Computed values

We ran r2SCAN on Zr2TiZnC (P4/mmm, no. 123) and found that its Re(ε) at 633 nm is 7.4 and its imaginary permittivity ε″ at 633 nm is 19.

We ran r2SCAN+rVV10 on Ag2GaTeSe4 (P1, no. 1) and found that its volume is 26 Å^3/atom.